Computed values

r2SCAN meta-GGA run on BaZr(BO3)2 (barium zirconium borate) (R-3, no. 148) finished: ε∞ (r2SCAN) = 3.27
r2SCAN meta-GGA run on Cs2LiBiCl6 (Fm-3m) finished: ε∞ (r2SCAN) = 3.20
r2SCAN meta-GGA run on Sr2H3I (P-3m1) finished: ε∞ (r2SCAN) = 4.22
r2SCAN meta-GGA run on NaLiBa2F6 (Fm-3m) finished: ε∞ (r2SCAN) = 2.44
r2SCAN meta-GGA run on Cs2PoSeS (Imm2, no. 44) finished: ε∞ (r2SCAN) = 5.96
r2SCAN meta-GGA run on LaAs2 (P1) finished: ε∞ (r2SCAN) = 16.87
r2SCAN meta-GGA run on CaGa2I4 (C2/m) finished: ε∞ (r2SCAN) = 5.94
r2SCAN meta-GGA run on K2MgH4 (I4/mmm) finished: ε∞ (r2SCAN) = 2.96